First-principles data

| crystal | symmetry | system | functional | remark | result |
|---|---|---|---|---|---|
| hexagonal PtPb | P6_3/mmc, #194 | single-crystalline, specularity parameter p = 0, average over crystal orientations | r²SCAN+SOC + a Boltzmann size-effect model | not checked against measurements; its bulk resistivity comes from a calculation that missed its lab check | thin-film resistivity at 295 K and 5 nm thickness 36.3 micro-ohm cm; thin-film resistivity at 295 K and 10 nm thickness 29.7 micro-ohm cm; thin-film resistivity at 295 K and 20 nm thickness 26.4 micro-ohm cm; thin-film resistivity at 295 K and 50 nm thickness 24.6 micro-ohm cm |
| ZrSi2 | Cmcm | (110) top surface, current along [001], single crystal with fully diffuse surfaces | r²SCAN + a Boltzmann size-effect model | not checked against measurements; its bulk resistivity comes from a calculation that missed its lab check | thin-film resistivity at 295 K and 5 nm thickness 31.5 micro-ohm cm; thin-film resistivity at 295 K and 10 nm thickness 22.4 micro-ohm cm; thin-film resistivity at 295 K and 20 nm thickness 17.3 micro-ohm cm |
| C49 HfSi2 | Cmcm | (101) top surface, current in that plane and perpendicular to [10-1], single crystal with fully diffuse surfaces | r²SCAN + a Boltzmann size-effect model | not checked against measurements; its bulk resistivity comes from a calculation that missed its lab check | thin-film resistivity at 295 K and 5 nm thickness 82.3 micro-ohm cm; thin-film resistivity at 295 K and 10 nm thickness 60.1 micro-ohm cm; thin-film resistivity at 295 K and 20 nm thickness 48.0 micro-ohm cm |
| CsCl-type TiRe | - | (111) single crystal, transport along [10-1], fully diffuse surface scattering (p = 0) | r²SCAN + a Boltzmann size-effect model | not checked against measurements; its bulk resistivity comes from a calculation that missed its lab check | thin-film resistivity at 295 K and 5 nm thickness 12.7 micro-ohm cm; thin-film resistivity at 295 K and 10 nm thickness 9.73 micro-ohm cm; thin-film resistivity at 295 K and 20 nm thickness 8.12 micro-ohm cm |
| orthorhombic ZrAu3 | Pmmn, #59 | (100) top surface, in-plane current perpendicular to [001], single crystal, fully diffuse surfaces, setting with a < b | r²SCAN + a Boltzmann size-effect model | not checked against measurements; its bulk resistivity comes from a calculation that missed its lab check | thin-film resistivity at 295 K and 5 nm thickness 30.2 micro-ohm cm; thin-film resistivity at 295 K and 10 nm thickness 25.1 micro-ohm cm; thin-film resistivity at 295 K and 20 nm thickness 22.4 micro-ohm cm |
| orthorhombic RuSb | Pnma, #62 | monocrystalline with (110) top facet, current flow in the plane of that facet and normal to [001], zero surface specularity | r²SCAN + a Boltzmann size-effect model | not checked against measurements; its bulk resistivity comes from a calculation that missed its lab check | thin-film resistivity at 295 K and 5 nm thickness 95.9 micro-ohm cm; thin-film resistivity at 295 K and 10 nm thickness 86.6 micro-ohm cm; thin-film resistivity at 295 K and 20 nm thickness 82.2 micro-ohm cm |
| tetragonal Pd5ZnP | P4/mmm, #123 | (100) single crystal, transport along [010], fully diffuse surface scattering (p = 0) | r²SCAN + a Boltzmann size-effect model | not checked against measurements; its bulk resistivity comes from a calculation that missed its lab check | thin-film resistivity at 295 K and 5 nm thickness 24.0 micro-ohm cm; thin-film resistivity at 295 K and 10 nm thickness 18.9 micro-ohm cm; thin-film resistivity at 295 K and 20 nm thickness 16.0 micro-ohm cm |
| tetragonal Mg | I4/mmm, #139 | monocrystalline with (100) top facet, current flow in the plane of that facet and normal to [001], zero surface specularity | r²SCAN + a Boltzmann size-effect model | in this method it relaxed into a higher symmetry; the lattice has imaginary phonons at 295 K in one or more functionals | thin-film resistivity at 295 K and 5 nm thickness 9.73 micro-ohm cm; thin-film resistivity at 295 K and 10 nm thickness 6.72 micro-ohm cm; thin-film resistivity at 295 K and 20 nm thickness 5.03 micro-ohm cm |